DFT results

With TASK on r2SCAN geometries, we obtain for Hf-doped SnO2 (P42/mnm, 6.25% of Sn sites substituted, 1.7×10²¹ cm⁻³) (periodically repeated neutral dopants, lattice constants fixed at the undoped r2SCAN values, no SOC) (remark: not checked against measurements) an impurity potential seen by electrons 1.90 eV from E_C at a crystal momentum transfer of 0.82 Å⁻¹ (rms matrix element × V_cell) of 52 eV Å³. Calculations on a Si dangling bond (backed by three Si) near the interface of HfO2 on Si(001) (0.7 Å into the Si from interface 2, the lower (001) face of Si against HfO2) with HSE06 (remark: one site in one model; this method failed its lab check; includes rebonding) yield a vertical transition level relative to the Si valence band maximum, q = 0 → -1 of 0.66 eV, a relaxation energy after the vertical transition from charge 0 to -1 of 0.61 eV and a mass-weighted distortion ΔQ (0/-1) of 6.5 amu^½ Å. Calculations on the gas-phase ion-pair formation e⁻ + BMe2(CH2tBu) → BMe2⁺ + CH2tBu⁻ + e⁻ with PBE0-D3(BJ)//ωB97X-D3(BJ) (remark: not checked against measurements) yield an E_th (thermochemical, 0 K) of 10.20 eV. Calculations on Fe substituting for Mg in MgO (Fm-3m) with r2SCAN with HSE06 band edges (remark: this method missed its lab check) yield a lowest stable charge state of -1 e. Calculations on the hop of a host Nb atom into an adjacent Nb vacancy in Nb3Al (Pm-3n) (migration path of 3.18 Å, initial-to-final site vector (-0.25, 0.5, -0.25) in crystal coordinates) with RPBE (remark: not checked against measurements; the lattice has imaginary phonons in one or more functionals) yield a migration barrier of 1.26 eV. Calculations on Cr substituting for Si in 4H-SiC (4H polytype, charge -1, spin 3/2, on the quasi-cubic site of Si, about Cs symmetry, nucleus: Si with 4 C at 1.86 to 1.90 Å, 3.05 Å from the atom with the most spin, mean of 2 alike) with HSE06 (remark: the isotropic part lacks core polarization) yield a ²⁹Si A-tensor principal component of least magnitude of -8.34 MHz, an intermediate-magnitude principal value of the ²⁹Si hyperfine tensor of -8.39 MHz and a silicon-29 hyperfine interaction along the principal axis of strongest coupling of -11.0 MHz. With r2SCAN+rVV10, we obtain for Mo(CO)6(ads) on freestanding ML-WSe2 (non-dissociative adsorption, θ = 0.66 nm⁻²) a shortest non-bonded adsorbate O to surface Se distance of 3.47 Å. With HSE06, we obtain for a missing O atom next to C substituting for O in HfZrO4 (Pc) (polar orthorhombic phase, Hf and Zr in alternate (001) planes, charge +1, spin 1/2, on the O site with 2 Hf and 2 Zr at a mean 2.19 Å and the O site with 2 Hf and 2 Zr at a mean 2.19 Å, about C1 symmetry) (remark: this charge is never the stable one) a total carbon spin population of 0.69 electrons, a total hafnium spin population of 0.02 electrons, a total oxygen spin population of 0.20 electrons and a total zirconium spin population of 0.09 electrons. With HSE06, we obtain for platinum vacancy in free-standing single-layer 1T-PtSe2 a preferred charge state when the Fermi level lies at the middle of the band gap of 0.00 e, a highest thermodynamically stable charge state of 1 e and a most negative stable charge state of -1 e. Calculations on *CH3CNHCH3 → *CH3CNHCH2 + *H over Ir(111) with harmonic transition-state theory on RPBE//rev-vdW-DF2 yield a log10 of the forward rate constant in s⁻¹ at 200 °C of 5.6, a log10 of the forward rate constant in s⁻¹ at 300 °C of 7.1, a log10 of the forward rate constant in s⁻¹ at 400 °C of 8.1 and a common logarithm of the rate constant of the back reaction in s⁻¹ per site, at 300 °C and unit coverages of 3.9. Calculations on the gas-phase reaction La(iPrCp)3 + NH3 → La(iPrCp)2(NH2) + iPrCpH with transition-state theory on PBE0-D3(BJ) (remark: not checked against measurements; the saddle lies below the separated products; the barrier from the reactants' complex may be much higher) yield a log10 of the effective first-order rate constant in s⁻¹ for 100 Pa of coreactant at 200 °C of -7.2, a log10 of the effective first-order rate constant in s⁻¹ for 100 Pa of coreactant at 300 °C of -5.5 and a log10 of the effective first-order rate constant in s⁻¹ for 100 Pa of coreactant at 400 °C of -4.3. With r2SCAN+rVV10, we obtain for Co3 adsorbed on CH3-terminated α-cristobalite SiO2(101) (4.9 Si-CH3/nm²) (before reaction with the surface) (remark: this method missed its lab check; an atom lies within the surface; rests on an intact structure that is metastable against reacting with the surface; the flat form isn't level) an energy of the heaped or upright form less the flat-lying form of -0.13 eV. Calculations on gaseous RuFCl (name: chlorofluororuthenium) with binary-encounter-Bethe (BEB) theory on Hartree-Fock orbitals with an ωB97M-V threshold (remark: not checked against measurements; Hartree-Fock's electronic state may differ from DFT's) yield a maximum total ionisation cross section by electron impact of 8.31 Å² and an energy of the electron-impact ionisation cross-section maximum of 86 eV. Calculations on the reaction cyclo[C(CCHO)CCHCHCH]* + O* → cyclo[C(CCO)CCHCHCH]* + OH* on Rh(211) with harmonic transition-state theory on RPBE//rev-vdW-DF2 yield a log10 of the forward rate constant in s⁻¹ at 200 °C, per site at unit coverages of 0.3, a log10 of the forward rate constant in s⁻¹ at 300 °C, per site at unit coverages of 2.6, a log10 of the forward rate constant in s⁻¹ at 400 °C, per site at unit coverages of 4.2 and a common logarithm of the rate constant of the back reaction in s⁻¹ per site, at 300 °C and unit coverages of -1.3. With r2SCAN on HSE06 geometries, we obtain for Ti substituting for Si in β-Si3N4 (P63/m) (Q = -1, S = 1/2, point group ~Cs) a total nitrogen spin population of 0.11 electrons, a total silicon spin population of 0.09 electrons and a total titanium spin population of 0.81 electrons. With r2SCAN+rVV10//rev-vdW-DF2, we obtain for the reaction Ru(PhEt)(chd)(g) + 11 O2(g) → Ru(s) + C6H6(g) + 8 CO2(g) + 6 H2O(g) (PhEt: ethylbenzene, chd: 1,3-cyclohexadiene) (remark: this method missed its lab check, putting depositions too far uphill) a ΔE_elec of reaction of -45.45 eV, a free energy of reaction, ΔG_r, at 200 °C and a partial pressure of 1 bar for each gas of -47.17 eV, a free energy of reaction, ΔG_r, at 300 °C and a partial pressure of 1 bar for each gas of -47.58 eV and a free energy of reaction, ΔG_r, at 400 °C and a partial pressure of 1 bar for each gas of -47.98 eV.